Calculated properties

We ran AM05 on Ru3WMo4 (P4/mmm) and found that its D(E) averaged from about 0.2 eV below to about 0.2 eV above EF is 1.250 states/eV per atom.